DFT results

IrPt3Si4 (space group Pm, #6), point defect Zn_Si (site 4 of 4), 1 in every 16 substituted by r²SCAN (remark: doubtful: it includes the strain energy of another functional's geometry) → substitution energy 0.19 eV